Computed values

formula, space group, case, method, remark, result
HfZrO4, Pc, "Ga on Hf's site next to interstitial H, polar orthorhombic phase, Hf and Zr in alternate (001) planes, charge -1, spin 1/2, about C1 symmetry, nucleus: O with 1 H at 1.02 Å, 2 Zr at 2.17 to 2.29 Å and 1 Hf at 2.19 Å, 2.91 Å from the atom with the most spin", DD-PBE0 on HSE06 geometries, this charge is never the stable one, isotropic ¹⁷O hyperfine coupling a -74.1 MHz; axial ¹⁷O hyperfine coupling b (A∥ = a + 2b) -14.0 MHz; quadrupole coupling eQVzz/h of ¹⁷O -5.18 MHz; net spin on the atom (in its Voronoi cell) 0.087 electrons
rutile TiO2, -, "Pd_Ti center, charge -1, spin 1/2, about D2h symmetry, nucleus: O with 2 Ti at 1.88 to 1.97 Å and 1 Pd at 2.02 Å, 2.02 Å from the atom with the most spin, mean of 4 alike", PBEsol on HSE06 geometries, -, isotropic ¹⁷O hyperfine coupling a -13.4 MHz; axial ¹⁷O hyperfine coupling b (A∥ = a + 2b) -2.31 MHz; quadrupole coupling eQVzz/h of ¹⁷O -5.74 MHz; net spin on the atom (in its Voronoi cell) 0.014 electrons
monoclinic ZrO2, -, "Cr_Zr center, charge -2, spin 2, about C1 symmetry, nucleus: O with 2 Zr at 1.96 to 1.97 Å, 2.66 Å from the atom with the most spin", HSE06, -, isotropic ¹⁷O hyperfine coupling a -4.48 MHz; axial ¹⁷O hyperfine coupling b (A∥ = a + 2b) -0.89 MHz; quadrupole coupling eQVzz/h of ¹⁷O 1.01 MHz; field-gradient asymmetry η 0.55; net spin on the atom (in its Voronoi cell) 0.023 electrons; net s spin on the atom (in its PAW sphere) 0.002 electrons
alpha-Al2O3, -, "O_i–Hf_Al pair, charge 0, spin 1/2, about C1 symmetry, nucleus: O with 4 Al at 1.86 to 1.98 Å, 2.27 Å from the atom with the most spin", HSE06, this charge is never the stable one, isotropic ¹⁷O hyperfine coupling a -21.4 MHz; axial ¹⁷O hyperfine coupling b (A∥ = a + 2b) -6.58 MHz; quadrupole coupling eQVzz/h of ¹⁷O 2.10 MHz; field-gradient asymmetry η 0.63; net spin on the atom (in its Voronoi cell) 0.036 electrons; net s spin on the atom (in its PAW sphere) 0.003 electrons
polar orthorhombic HfO2, Pca2_1, "Sc_Hf–F_O pair, charge +1, spin 1/2, on the O site with 3 Hf at a mean 2.10 Å, about C1 symmetry, nucleus: O with 3 Hf at 2.06 to 2.14 Å, 2.67 Å from the atom with the most spin", DD-PBE0 on HSE06 geometries, "a lower, rearranged state exists; the electron may be partly the host's own", isotropic ¹⁷O hyperfine coupling a -5.32 MHz; axial ¹⁷O hyperfine coupling b (A∥ = a + 2b) -7.55 MHz; quadrupole coupling eQVzz/h of ¹⁷O 0.99 MHz; net spin on the atom (in its Voronoi cell) 0.042 electrons
zircon-type ZrSiO4, -, "H_i–Al_Si pair, charge +1, spin 1/2, about C1 symmetry, nucleus: O with 1 Si at 1.63 Å and 2 Zr at 2.12 to 2.33 Å, 2.85 Å from the atom with the most spin", HSE06, -, isotropic ¹⁷O hyperfine coupling a -3.98 MHz; axial ¹⁷O hyperfine coupling b (A∥ = a + 2b) -4.30 MHz; net spin on the atom (in its Voronoi cell) 0.022 electrons; net s spin on the atom (in its PAW sphere) 0.001 electrons; net p spin on the atom (in its PAW sphere) 0.021 electrons
cubic Y2O3, Ia-3, "Zn on Y's site, charge 0, spin 1/2, on the Y site with 6 O at a mean 2.28 Å, about C1 symmetry, nucleus: O with 3 Y at 2.26 to 2.37 Å, with the most spin", HSE06, "a lower, rearranged state exists", isotropic ¹⁷O hyperfine coupling a -41.9 MHz; axial ¹⁷O hyperfine coupling b (A∥ = a + 2b) -122 MHz; quadrupole coupling eQVzz/h of ¹⁷O -14.9 MHz; field-gradient asymmetry η 0.06; net spin on the atom (in its Voronoi cell) 0.835 electrons; net s spin on the atom (in its PAW sphere) 0.011 electrons
B1 MgO, -, "Ag_Mg center, charge 0, spin 1/2, about D4h symmetry, nucleus: O with 5 Mg at 2.09 to 2.13 Å and 1 Ag at 2.14 Å, 2.14 Å from the atom with the most spin, mean of 2 alike", HSE06, -, isotropic ¹⁷O hyperfine coupling a -55.3 MHz; axial ¹⁷O hyperfine coupling b (A∥ = a + 2b) -26.4 MHz; quadrupole coupling eQVzz/h of ¹⁷O -3.95 MHz; field-gradient asymmetry η 0.00; net spin on the atom (in its Voronoi cell) 0.153 electrons; net s spin on the atom (in its PAW sphere) 0.008 electrons
monoclinic Ga2O3, -, "v_Ga–Ca_Ga pair, charge -1, spin 1/2, on the Ga site with 4 O at a mean 1.84 Å and the Ga site with 6 O at a mean 2.00 Å, about C1 symmetry, nucleus: O with 1 O at 1.30 Å, 1 Ga at 2.18 Å and 1 Ca at 2.37 Å, with the most spin", PBEsol on HSE06 geometries, -, isotropic ¹⁷O hyperfine coupling a -21.2 MHz; axial ¹⁷O hyperfine coupling b (A∥ = a + 2b) -75.3 MHz; net spin on the atom (in its Voronoi cell) 0.450 electrons
tetragonal TiSrO3, I4/mcm, "Au_Ti center, charge 0, spin 1/2, about C1 symmetry, nucleus: O with 1 Ti at 1.95 Å, 1 Au at 1.99 Å and 3 Sr at 2.63 to 2.81 Å, 1.99 Å from the atom with the most spin", PBEsol on HSE06 geometries, this charge is never the stable one; some of the distortion may be the host's own, isotropic ¹⁷O hyperfine coupling a -13.1 MHz; axial ¹⁷O hyperfine coupling b (A∥ = a + 2b) -4.44 MHz; quadrupole coupling eQVzz/h of ¹⁷O -7.52 MHz; net spin on the atom (in its Voronoi cell) 0.025 electrons
alpha-quartz SiO2, P3_221, "Os_Si center, charge +2, spin 1, about C2 symmetry, nucleus: O with 1 Si at 1.74 Å and 1 Os at 1.78 Å, 1.78 Å from the atom with the most spin, mean of 2 alike", DD-PBE0 on HSE06 geometries, the ground state is unsure, isotropic ¹⁷O hyperfine coupling a -15.7 MHz; axial ¹⁷O hyperfine coupling b (A∥ = a + 2b) 11.7 MHz; quadrupole coupling eQVzz/h of ¹⁷O -6.92 MHz; net spin on the atom (in its Voronoi cell) 0.223 electrons
3C-SiC, -, "O_C–C_Si pair, 3C polytype, charge +1, spin 1/2, about C3v symmetry, nucleus: O with 3 Si at 1.84 Å, part of the defect, 2.77 Å from the atom with the most spin", PBEsol on HSE06 geometries, -, isotropic ¹⁷O hyperfine coupling a -50.4 MHz; axial ¹⁷O hyperfine coupling b (A∥ = a + 2b) -0.34 MHz; quadrupole coupling eQVzz/h of ¹⁷O 6.32 MHz; net spin on the atom (in its Voronoi cell) 0.013 electrons